Computed values

Task: estimate the GW (G0W0 from HSE06) result for Ba$_2$BiSbO$_6$ [R$\bar{3}$] (-1% equibiaxial strain in (0001)).
Answer: theoretical band gap 3.4 eV